formula, space group, system, theory, remark, result, expt.
Cu2AuPtPd, "Cm, no. 8", under 2.5 GPa pressure, EAM (force field), -, lowest q = 0 optical phonon frequency ν_opt (minus sign if imaginary) 95.51 cm-1, -
Mg4CsPAs2, "P4/mmm, no. 123", -, DFT-r2SCAN, -, hole effective mass mh* harmonically averaged over directions 1.013 m₀, -
Al2ZnSeTe3, "P1, no. 1", -2.25% uniaxial deformation along [001], DFT-PBEsol, -, calculated band gap Eg 1.6 eV, -
NiMo3Nb4, "Pmmm, no. 47", -, DFT-PBEsol, -, Debye temperature derived from elastic moduli 376.8 K, -
fluorite-type platinum dialuminide, -, -, HSE12s, -, N(E) within ~0.2 eV of EF 0.337 states/eV per atom; average electron speed at the Fermi level 11.70 10⁵ m/s, -
GaIr3Gd2, "R-3m, no. 166", -, DFT-r2SCAN, -, calculated band gap Eg 0.0 eV, -
AlCdSiN3, "P2_1, no. 4", (100)-plane biaxial strain: -1.5%, DFT-PBEsol, -, calculated band gap Eg 2.1 eV, -
rock-salt aluminium nitride, -, (001)-plane biaxial strain: +1%, HSE06+BSE, -, refractive index at λ = 589 nm from the Bethe–Salpeter equation 2.400, unstrained AlN (P63mc): refractive index = 2.2
Ir3Ru, "I4/mmm, no. 139", -, r²SCAN+SOC, -, ΔHf 0.0 eV/atom, -
ordered K0.5Na0.5CdBi, "P4mm, no. 99", lattice parameters set to KNaMg2Bi2 values, DFT-HSE06, -, calculated band gap Eg 0.0 eV, -
ordered Cd0.5Mg0.5Se0.25Te0.75, "R3m, no. 160", -, PET-OMAD-S (machine-learned potential), -, ΔHf -0.7 eV/atom, -
Y3Pt2NiGa3, P-62m, -, rev-vdW-DF2, doubtful, N(E) within ~0.2 eV of EF 0.721 states/eV per atom, -
NaRb2AsF6, "Fm-3m, no. 225", -, evGW0@r²SCAN, -, calculated minimum direct band gap 7.926 eV, -
ordered Hf0.5Zr0.5Ag5, "I4/mmm, no. 139", -, DFT-PBEsol, -, atomic volume 17 Å3/atom, -
half-Heusler CoZrSb, "F-43m, no. 216", -, DFT-PBEsol, -, highest zone-center phonon frequency of the computed cell 238.8 cm-1, -
IrTi3, "Immm, no. 71", -, MACE-MPA-0 (machine-learned potential), without LO-TO splitting, highest optical phonon frequency at Γ 228 cm-1, -
PtGe2, Pnnm, +2.4% uniaxial strain along [001], DFT-r2SCAN, -, lowest q = 0 optical phonon frequency ν_opt (minus sign if imaginary) 80.74 cm-1, -
Al3CuTi2, "Pm, no. 6", -, DFT-PBEsol, doubtful: it relaxed to a cell whose proportions differ from the given one's by over 8%, lowest q = 0 optical phonon frequency ν_opt (minus sign if imaginary) 62.96 cm-1, -
Ta3W, Immm, -, DFT-r2SCAN, -, a-axis lattice constant 3.256 Å; b 4.626 Å; unit cell dimension c 9.261 Å; D_calc 17.30 g/cm^3; nearest-neighbor distance averaged over all atoms 2.778 Å, -
Pt4Mo, "I4/m, no. 87", -, PBEsol+DMFT, -, largest long-lived d-shell local moment in the paramagnetic state 0.130 Bohr magnetons; max. instantaneous d moment 1.801 Bohr magnetons; ratio of the quasiparticle effective mass to the band mass 1.040, -
CdNiCoMn, "F-43m, no. 216", -, DFT-PBEsol, without LO-TO splitting, highest optical phonon frequency at Γ 244 cm-1, -
Ca4Cu4As2BiSb, "Imm2, no. 44", -, SCAN+rVV10, doubtful: it includes the strain energy of another functional's geometry, ΔHf -0.8 eV/atom, -
LiCu2VSe2S2, P2, -, DFT-PBEsol, -, ΔHf -0.7 eV/atom, -
ordered CsBr0.75I0.25, "Cmmm, no. 65", -, DFT-PBEsol, -, Debye temperature derived from elastic moduli 107.3 K, -
Na4Be4As3P, Imm2, -, DFT-HSE06, -, ΔHf -0.5 eV/atom, -
Si3Ge2Sn, P3m1, -, DFT-HSE06, -, calculated minimum direct band gap 0.606 eV, -
IrHf2, "I4/mmm, no. 139", -, DFT-r2SCAN, -, intrinsic resistivity at 300 K 18 μΩ cm, -
V2MoCr, Fm-3m, +1.5% uniaxial strain along [110], MACE-MPA-0 (machine-learned potential), without LO-TO splitting, highest optical phonon frequency at Γ 263 cm-1, -
AlCuNiTi, "F-43m, no. 216", -, DFT (LDA), -, N(E) within ~0.2 eV of EF 0.516 states/eV per atom; average electron speed at the Fermi level 3.142 10⁵ m/s, -
Ba2Ca2SiGeTe8, Pm, -, MACE-MPA-0 (machine-learned potential), without LO-TO splitting, highest optical phonon frequency at Γ 350 cm-1, -
Cd4SnSe5, I4/mmm, -, DFT-HSE06, -, ΔHf -0.6 eV/atom, -
PbFe5, "P-3m1, no. 164", -, optB88-vdW, -, ΔHf 0.3 eV/atom, -